DFT results

According to DFT-r2SCAN, P substituting for Al at the coincidence interface of NiAl(110) with O-terminated α-quartz SiO2(0001) (one solute atom per 1.74 nm², matched at 15:8 surface cells, rotated by 30°, SiO2 strained by 2.9% and 0.8%) (remark: not checked against measurements; an idealized interface, with no sites tried inside the SiO2; the partner has distorted; the conductor would break within itself first; the fracture surfaces are metastable; the bare oxygen-rich face may have a lower form) has a fracture-surface segregation energy of a substitutional solute relative to bulk NiAl, solute on the NiAl side (negative if bound) of -2.50 eV.
At the DFT-r2SCAN level, Si in place of an interfacial Al atom in the NiAl(110)/Ru(0001) coincidence cell (Γ = 1/0.93 atoms/nm², 8:15 interface supercell, twisted by 30°, Ru lattice strained -0.2% and -2.2%) (remark: not checked against measurements; an idealized interface, with no sites tried inside the Ru; the conductor would break within itself first) shows a free-surface segregation energy from a substitutional site in bulk NiAl (negative if bound) (solute on the Ru fracture surface) of 1.33 eV.